Q: What does LDA+SOC give for ZrCo4Sn (F-43m)?
A: The calculated band gap is 0.0 eV.

When WP (B31, Pnma) is measured, the band gap is 0 eV (a metal, no gap).
Q: What does HSE give for tetragonal tungsten monophosphide (WP) (I41md)?
A: The calculated band gap is 0.0 eV.

Task: estimate the HSE result for monoclinic TaB3 (C2/m).
Answer: calculated band gap 0.0 eV

When CoGe2 (phase not stated) is measured, the band gap is 0 eV (metallic, no gap).
Task: estimate the PBEsol+DMFT result for orthorhombic cobalt digermanide (CoGe2) (Pnnm).
Answer: calculated band gap 0.0 eV

Task: estimate the HSE result for LaIrRh (Imma).
Answer: calculated band gap 0.0 eV

Q: What does PBEsol+DMFT give for tetragonal Ti2TaMo3 (P4mm)?
A: The calculated band gap is 0.0 eV.

Q: What does HSE give for hexagonal YPd2Al (P63/mmc) (shear strain of +3.38% between the [11-20] and [1-100] directions)?
A: The calculated band gap is 0.0 eV.

Task: estimate the HSE result for cubic Ta6NiPt (Pm-3).
Answer: calculated band gap 0.0 eV